First-principles data

| Compound | Symmetry | Case | Functional | Average distance from each atom to its closest neighbor [Å] | Extent of the slab's atomic coordinates along the surface normal [Å] | Shortest nearest-neighbor distance [Å] |
|---|---|---|---|---|---|---|
| W-Ni compound WNi | P4/mmm, tetragonal | (110) surface, film 3.7 angstroms in thickness | r²SCAN | 2.445 | 1.661 | 2.432 |